compound, space group, case, functional, ΔV/V [%]
MoN₂Nb, "R3̄m, #166", pressure: 3 GPa, DFT-r2SCAN, -0.887
AgCu₇, "P6̄m2, #187", pressure: 12 GPa, DFT-r2SCAN, -7.594
C₁₀H₂₄P₂O₄, "C2/m, #12", pressure: 2 GPa, r2SCAN+D3(BJ), -12.54
AsSbY₂, "P3m1, #156", pressure: 3 GPa, DFT-r2SCAN, -3.880
S₄SeTeTi₃, "P3m1, #156", pressure: 2 GPa, r2SCAN+D3(BJ), -4.530
PI5, P4/nmm, at 4 GPa, r2SCAN+D3(BJ), -16.25
Cu₇Rh, "P6̄m2, #187", pressure: 5 GPa, DFT-r2SCAN, -3.162
SSe₉Zr₅, "P3m1, #156", pressure: 3 GPa, HSE06+D3, -8.873
AuPd₂Tl, "P4₂/mmc, #131", pressure: 2 GPa, DFT-r2SCAN, -1.405
TaMnPd6, P4/mmm, at 15 GPa, DFT-PBEsol, -6.078
HfO₄Sn, "P4̄m2, #115", pressure: 9 GPa, DFT-r2SCAN, -4.338
Fe₂Hf₃Se₄Ti₃Zr₆, "P31m, #157", pressure: 3 GPa, DFT-r2SCAN, -2.174